Computed values

| crystal | symmetry | case | theory | workfunction [eV] |
|---|---|---|---|---|
| SrNbO3 | I4/mcm | (100) surface, 8.5 Å film | HSE06 hybrid DFT | 2.61 |
| rhombohedral CuAg3Co3 (11-20) surface | R3m | 5.3 Å thick film | DFT (PBEsol) | 4.38 |
| tetragonal Zn3Hf5 (110) surface | P4/mmm | 6.8 Å thick film | r2SCAN meta-GGA | 4.26 |
| tetragonal U2SbN2 (101) surface | I4/mmm | 3.6 Å thick film | DFT-LDA | 2.73 |